interstitial H near the interface of monoclinic ZrO2(001) on amorphous SiO2, 1.5 Å into the amorphous SiO2 from interface 1, bonded to 1 O at charge +1, bonded to 1 Si at charge -1
functional: TASK
remark: one site in one model; one charge is only metastable; includes a wider rearrangement of the stack; the H stays a proton, with its electrons on the stack's own atoms; not converged with the cell's size; its depth differs with its charge; the same calculation in HSE06 missed its lab check
CTL (+1/0) relative to the m-ZrO2 VBM: 5.46 eV